Calculated properties

Q: What does SOGGA give for the (110) surface of RhPt4 (I4/m) (8.7 Å film) (remark: doubtful: it includes the strain energy of another functional's geometry)?
A: The surface formation energy is 2.62 J/m2.

Q: What does AM05 give for InGa4AlP4Sb2 (Cm) (remark: doubtful: it includes the strain energy of another functional's geometry)?
A: The E_mix (ref. In₅AlP₄Sb₂ and Ga₅AlP₄Sb₂, both Cm) is 8.378 meV per atom.

Task: estimate the rVV10 result for a 2D sheet of CdSn₂S₃ (Imm2, #44) (1 ML).
Answer: CBM depth below vacuum 3.62 eV

Task: estimate the TM result for a (112̄0)-oriented Ru₃CuAl₂ surface (P3̄m1, #164) (8.4 Å thin film).
Answer: workfunction 4.79 eV

Q: What does r²SCAN+SOC give for N_C (site 3 of 6) in Sn₃Si₅C₆Ge₂ (R3m, #160) (N doping level: 16.7%)?
A: The average DOS within approximately ±0.4 eV of the Fermi level is 0.202 states/eV per atom.

Task: estimate the r²SCAN result for Br_S (6-fold site) in Nb₃S₄ (P6₃/m, #176) (1 out of 16).
Answer: cell length a 9.743 Å, cell parameter along the c axis 3.401 Å, average distance from the impurity site to the 6 nearest atoms 2.770 Å and atomic volume change ΔΩ/Ω_0 2.523 %

Task: estimate the MACE-MPA-0 (machine-learned potential) result for a (100)-oriented Ti₄Al surface (Imma, #74) (8.8 Å thin film).
Answer: surface formation energy 1.69 J/m2

Task: estimate the r²SCAN result for Co_Mo⁰ in TaMoCo₄ (C2/m, #12) (36 atoms/cell).
Answer: average DOS within approximately ±0.4 eV of the Fermi level 1.086 states/eV per atom, electron spin polarization in an energy window around E_F -20.51 %, total magnetization of the cell 46.68 μB and max. atomic spin moment m_s 1.887 μB

Q: What does HSE06 give for a (112̄0)-oriented Hf₂AlN surface (R3̄m, #166) (6.3 Å thin film)?
A: The computed band gap E_g is 0.00 eV.

Q: What does r²SCAN give for a neutral Y-on-Mg antisite in Mg3Y (Pm-3m) (32-atom cell, Y-rich)?
A: The defect formation enthalpy ΔH_f is 0.17 eV.

Q: What does HSE03 give for Ti₆PtTe₂ (P6̄2m, #189)?
A: The average DOS within approximately ±0.4 eV of the Fermi level is 0.542 states/eV per atom.

Task: estimate the r²SCAN result for the (10-11) surface of Mg2Rh3Ge2 (R-3m) (10.9 Å film).
Answer: surface formation energy 1.63 J/m2

Task: estimate the r²SCAN+rVV10 result for a (001)-oriented Ta₂Nb₂Mn surface (I4/mmm, #139) (8.1 Å thin film).
Answer: average DOS within approximately ±0.2 eV of the Fermi level 1.274 states/eV per atom

Task: estimate the GGA-PBEsol result for Zn substituting for Al in Fe5Al2Si (Fmmm) (1 in 8).
Answer: substitutional energy 1.23 eV

Task: estimate the HSE06 result for the (110) surface of Ra2LuMoO6 (Fm-3m) (8.9 Å film).
Answer: workfunction 2.68 eV

Q: What does GGA-PBEsol give for Au substituting for Fe in FeIr3 (Pm-3m) (1 in 8) (remark: doubtful)?
A: The average DOS within approximately ±0.4 eV of the Fermi level is 1.121 states/eV per atom, the electron spin polarization in an energy window around E_F is 7.94 %, the total magnetization of the cell is 6.615 μB and the max. atomic spin moment m_s is 2.475 μB.

Task: estimate the N12-SX result for a (001)-oriented IrPTe surface (P2₁/c, #14) (6.0 Å thin film).
Answer: computed band gap E_g 0.00 eV

Task: estimate the optB88-vdW result for Al_Ga⁰ in CrGaAl₂ (I4/mmm, #139) (32 atoms/cell).
Answer: average DOS within approximately ±0.4 eV of the Fermi level 0.395 states/eV per atom, total magnetization of the cell 0.001 μB and max. atomic spin moment m_s 1.778 μB

Q: What does optB88-vdW give for ZrNiSi (Imm2)?
A: The average DOS within approximately ±0.4 eV of the Fermi level is 0.591 states/eV per atom.

Q: What does DD-r²SCANH give for Li₄CdN₂ (C2/m, #12)?
A: The onset energy of strong light absorption (abs. coeff. 10/μm) is 3.023 eV, the optical reflectance for 589 nm light is 21.59 %, the optical constant n at 589 nm is 2.736, the k (589 nm) is 0.000, the optical constant n at 193 nm is 1.763 and the k (193 nm) is 1.731.

Q: What does PET-OMAD-S (machine-learned potential) give for a (101̄0)-oriented BaRh₂In surface (R3̄m, #166) (4.0 Å thin film)?
A: The surface formation energy is 1.05 J/m2.

Task: estimate the HSE06 result for the (010) surface of Cs2SrSn2Se4 (C2/m) (6.3 Å film).
Answer: mean nearest-neighbour distance 2.828 Å, slab thickness between the outermost nuclei 4.222 Å and minimum distance between any two atoms 2.460 Å

Q: What does r²SCAN+SOC give for a (100)-oriented LaZr₂Ir₂ surface (I4/mmm, #139) (6.8 Å thin film)?
A: The average DOS within approximately ±0.2 eV of the Fermi level is 1.009 states/eV per atom.

Task: estimate the GGA-PBEsol result for Pd_Sc⁰ (8-fold site) in Sc₄Pd₂CuGa (R3̄m, #166) (32 atoms/cell).
Answer: average DOS within approximately ±0.4 eV of the Fermi level 0.691 states/eV per atom